DFT results

| compound | system | functional | remark | P_ion (formal charges) [μC cm⁻²] |
|---|---|---|---|---|
| Ge-doped rutile TiO2 (1 Ge replacing Ti in 8 formula units) | (110) film at +2% biaxial strain, space group C2/m, the ideal rutile cell's axes a ≤ b | r2SCAN+rVV10 | not checked against measurements; functionals disagree on whether it's polar; for one orientation of the dopants; the soft mode is very sensitive to the pseudopotentials; undoped rutile TiO2 comes out much too soft; includes local shifts around the defects | 0.0 |